First-principles data

Crystal & Space group & Method & Mixing energy relative to LiNbO$_{3}$ and LiTaO$_{3}$ in the R3c structure [meV/atom] \\
\hline
ordered LiTa$_{0.5}$Nb$_{0.5}$O$_{3}$ & R3, No. 146 & MACE-MPA-0 (machine-learned potential) & -5.429 \\